At the ωB97M-V without VV10//ωB97X-D3(BJ) level, gaseous GeF4(NHMe2) (name: (dimethylamine)tetrafluorogermanium) shows a μ<sub>tot</sub> of 6.97 D.
At the scalar-relativistic r²SCAN level, a neutral He atom interacting with a neutral Ne atom in vacuum (lowest state found, a positive value means Ne is the positive end of the dipole) shows a dipole moment μ at an interatomic distance of 0.6 Å of 3.27 D, a dipole moment μ at an interatomic distance of 0.7 Å of 3.01 D, a dipole moment μ at an interatomic distance of 0.8 Å of 2.33 D, a dipole moment μ at an interatomic distance of 0.9 Å of 1.50 D, a dipole moment μ at an interatomic distance of 1 Å of 0.91 D and a dipole moment μ at an interatomic distance of 1.1 Å of 0.56 D.
At the ωB97M-V without VV10//ωB97X-D3(BJ) level, gaseous CHBrI (name: bromoiodomethyl radical) shows a μ<sub>tot</sub> of 0.60 D.
At the ωB97M-V without VV10//ωB97X-D3(BJ) level, gaseous AlH(NEtMe) (name: (ethylmethylamido)hydridoaluminium) shows a μ<sub>tot</sub> of 1.28 D.
At the ωB97M-V without VV10//ωB97X-D3(BJ) level, gaseous InMe(NEtMe) (name: (ethylmethylamido)(methyl)indium) shows a μ<sub>tot</sub> of 0.29 D.
According to ωB97M-V without VV10//ωB97X-D3(BJ), gaseous AlMe(SiMe3) (name: methyl(trimethylsilyl)aluminium) has a μ<sub>tot</sub> of 0.46 D.
According to PBE0-D3(BJ), gaseous TaF4(NiPr2) has a molecular dipole of 4.95 D, a HOMO level of -7.76 eV, a calculated HOMO-LUMO energy gap of 6.15 eV, a zero-point vibrational energy (ZPVE) of 536.5 kJ mol⁻¹, a standard molar entropy S°_m(298 K) of 534 J/(mol K) and a harmonic wavenumber of the most intense infrared absorption of 634 cm^-1.
According to scalar-relativistic r²SCAN, a neutral Te atom interacting with a neutral Ta atom in vacuum (lowest state found, a positive value means Ta is the positive end of the dipole) has a dipole moment μ at an interatomic distance of 0.4 Å of 1.23 D, a dipole moment μ at an interatomic distance of 0.45 Å of 3.50 D, a dipole moment μ at an interatomic distance of 0.5 Å of 0.44 D, a dipole moment μ at an interatomic distance of 0.6 Å of 1.99 D, a dipole moment μ at an interatomic distance of 0.7 Å of 0.82 D and a dipole moment μ at an interatomic distance of 0.8 Å of 0.21 D.
At the scalar-relativistic r²SCAN level, a neutral Na atom interacting with a neutral Ba atom in vacuum (lowest state found, a positive value means Ba is the positive end of the dipole) shows a dipole moment μ at an interatomic distance of 0.2 Å of -0.97 D, a dipole moment μ at an interatomic distance of 0.25 Å of -1.94 D, a dipole moment μ at an interatomic distance of 0.3 Å of -0.98 D, a dipole moment μ at an interatomic distance of 0.35 Å of -1.16 D, a dipole moment μ at an interatomic distance of 0.4 Å of -1.94 D and a dipole moment μ at an interatomic distance of 0.45 Å of -1.05 D.
According to ωB97M-V without VV10//ωB97X-D3(BJ), gaseous MoMeCl5 (name: pentachloro(methyl)molybdenum) has a μ<sub>tot</sub> of 2.10 D.
According to ωB97X-D3(BJ), gaseous Hf(N(SiH3)2)(N(CH3)2)3 has a μ<sub>tot</sub> of 2.37 D.
According to scalar-relativistic r²SCAN, a neutral Co atom interacting with a neutral Ge atom in vacuum (lowest state found, a positive value means Ge is the positive end of the dipole) has a dipole moment μ at an interatomic distance of 0.6 Å of 1.47 D, a dipole moment μ at an interatomic distance of 0.7 Å of 0.11 D, a dipole moment μ at an interatomic distance of 0.8 Å of 0.32 D, a dipole moment μ at an interatomic distance of 0.9 Å of 0.07 D, a dipole moment μ at an interatomic distance of 1 Å of -1.05 D and a dipole moment μ at an interatomic distance of 1.1 Å of 1.50 D.
According to PBE0-D3(BJ), gaseous SiH3(NHMe) has a molecular dipole of 1.23 D, a HOMO level of -6.81 eV, a calculated HOMO-LUMO energy gap of 6.56 eV, a zero-point vibrational energy (ZPVE) of 207.2 kJ mol⁻¹, a standard molar entropy S°_m(298 K) of 306 J/(mol K) and a harmonic wavenumber of the most intense infrared absorption of 2160 cm^-1.
At the ωB97X-D3(BJ) level, gaseous RuClF4 shows a μ<sub>tot</sub> of 0.94 D.
At the rev-vdW-DF2 level, gaseous LaC12H42N3Si6, the monomer of La2(C4H14NSi2)6 (C4H14NSi2 has SMILES C[SiH](C)[N-][SiH](C)C) (from the crystal with space group P-1, 2 formula units per primitive cell) shows a total dipole moment μ<sub>tot</sub> of 0.02 D and a lowest harmonic vibrational wavenumber of 16 cm^-1.
According to ωB97X-D3(BJ), gaseous N2O has a μ<sub>tot</sub> of 0.16 D.
According to ωB97M-V without VV10//ωB97X-D3(BJ), gaseous TaOF3 (name: trifluorooxotantalum) has a μ<sub>tot</sub> of 1.75 D.
At the scalar-relativistic r²SCAN level, a neutral Te atom interacting with a neutral Cs atom in vacuum (lowest state found, a positive value means Cs is the positive end of the dipole) shows a dipole moment μ at an interatomic distance of 0.35 Å of 0.49 D, a dipole moment μ at an interatomic distance of 0.4 Å of 0.75 D, a dipole moment μ at an interatomic distance of 0.45 Å of 0.36 D, a dipole moment μ at an interatomic distance of 0.5 Å of -0.33 D, a dipole moment μ at an interatomic distance of 0.6 Å of 0.90 D and a dipole moment μ at an interatomic distance of 0.7 Å of -0.03 D.
At the ωB97M-V without VV10//ωB97X-D3(BJ) level, gaseous CH2Cl (name: chloromethyl radical) shows a μ<sub>tot</sub> of 1.03 D.
According to PBE0-D3(BJ), gaseous ZnCl(NiPr2) has a molecular dipole of 2.90 D, a HOMO level of -6.06 eV, a calculated HOMO-LUMO energy gap of 5.51 eV, a zero-point vibrational energy (ZPVE) of 512.2 kJ mol⁻¹, a standard molar entropy S°_m(298 K) of 470 J/(mol K) and a harmonic wavenumber of the most intense infrared absorption of 3128 cm^-1.
At the ωB97M-V without VV10//ωB97X-D3(BJ) level, gaseous AuS (name: gold monosulfide) shows a μ<sub>tot</sub> of 3.15 D.
According to scalar-relativistic r²SCAN, a neutral Br atom interacting with a neutral Sr atom in vacuum (lowest state found, a positive value means Sr is the positive end of the dipole) has a dipole moment μ at an interatomic distance of 1.3 Å of -1.75 D, a dipole moment μ at an interatomic distance of 1.4 Å of -0.64 D, a dipole moment μ at an interatomic distance of 1.5 Å of 0.31 D, a dipole moment μ at an interatomic distance of 1.6 Å of 1.18 D, a dipole moment μ at an interatomic distance of 1.8 Å of 2.09 D and a dipole moment μ at an interatomic distance of 2 Å of 2.39 D.
At the ωB97M-V without VV10//ωB97X-D3(BJ) level, gaseous Nb(NH2)2 (name: diamidoniobium) shows a μ<sub>tot</sub> of 0.35 D.
At the scalar-relativistic r²SCAN level, a neutral Na atom interacting with a neutral Ga atom in vacuum (lowest state found, a positive value means Ga is the positive end of the dipole) shows a dipole moment μ at an interatomic distance of 0.45 Å of 1.06 D, a dipole moment μ at an interatomic distance of 0.5 Å of 0.52 D, a dipole moment μ at an interatomic distance of 0.6 Å of -1.61 D, a dipole moment μ at an interatomic distance of 0.7 Å of 0.84 D, a dipole moment μ at an interatomic distance of 0.8 Å of -3.64 D and a dipole moment μ at an interatomic distance of 0.9 Å of -3.88 D.
According to scalar-relativistic r²SCAN, a neutral In atom interacting with a neutral Os atom in vacuum (lowest state found, a positive value means Os is the positive end of the dipole) has a dipole moment μ at an interatomic distance of 1.5 Å of 0.65 D, a dipole moment μ at an interatomic distance of 1.6 Å of -0.25 D, a dipole moment μ at an interatomic distance of 1.8 Å of -0.09 D, a dipole moment μ at an interatomic distance of 2 Å of -0.25 D, a dipole moment μ at an interatomic distance of 2.2 Å of 0.19 D and a dipole moment μ at an interatomic distance of 2.4 Å of 0.08 D.
At the PBE0-D3(BJ) level, gaseous GeH2Br2 shows a molecular dipole of 1.72 D, a HOMO level of -8.46 eV, a calculated HOMO-LUMO energy gap of 6.95 eV, a zero-point vibrational energy (ZPVE) of 46.6 kJ mol⁻¹, a standard molar entropy S°_m(298 K) of 323 J/(mol K) and a harmonic wavenumber of the most intense infrared absorption of 752 cm^-1.
According to scalar-relativistic r²SCAN, an isolated pair of neutral F and Nb atoms (lowest electronic state found, positive if the Nb end is positive) has a dipole moment μ at an interatomic distance of 1.1 Å of -3.27 D, a dipole moment μ at an interatomic distance of 1.2 Å of -2.60 D, a dipole moment μ at an interatomic distance of 1.3 Å of -2.09 D, a dipole moment μ at an interatomic distance of 1.4 Å of -1.52 D, a dipole moment μ at an interatomic distance of 1.5 Å of -0.51 D and a dipole moment μ at an interatomic distance of 1.6 Å of 0.40 D.
According to scalar-relativistic r²SCAN, a neutral K atom interacting with a neutral Ti atom in vacuum (lowest state found, a positive value means Ti is the positive end of the dipole) has a dipole moment μ at an interatomic distance of 0.5 Å of 1.00 D, a dipole moment μ at an interatomic distance of 0.6 Å of 0.30 D, a dipole moment μ at an interatomic distance of 0.7 Å of 0.95 D, a dipole moment μ at an interatomic distance of 0.8 Å of 1.05 D, a dipole moment μ at an interatomic distance of 0.9 Å of 0.84 D and a dipole moment μ at an interatomic distance of 1 Å of 0.28 D.
According to PBE0-D3(BJ), gaseous [V(iPr)4]2 (remark: a ground state's spin is unsure) has a molecular dipole of 0.22 D, a HOMO level of -5.92 eV, a calculated HOMO-LUMO energy gap of 4.33 eV, a zero-point vibrational energy (ZPVE) of 1928.8 kJ mol⁻¹, a standard molar entropy S°_m(298 K) of 1076 J/(mol K) and a harmonic wavenumber of the most intense infrared absorption of 3007 cm^-1.
At the ωB97M-V without VV10//ωB97X-D3(BJ) level, gaseous Si(GeH3)(OMe)3 (name: (germyl)trimethoxysilane) shows a μ<sub>tot</sub> of 1.58 D.
At the scalar-relativistic r²SCAN level, a neutral F atom interacting with a neutral Ne atom in vacuum (lowest state found, a positive value means Ne is the positive end of the dipole) shows a dipole moment μ at an interatomic distance of 2.2 Å of 0.20 D and a dipole moment μ at an interatomic distance of 2.4 Å of 0.11 D.
According to PBE0-D3(BJ), gaseous CH2CHCHCHCCH has a magnitude of the electric dipole moment, μ of 0.59 D, a HOMO energy of -6.60 eV, a calculated HOMO–LUMO energy gap of 5.01 eV, a zero-point vibrational energy (ZPVE) of 250.1 kJ mol⁻¹ and a S° at 298 K of 327 J/(mol K).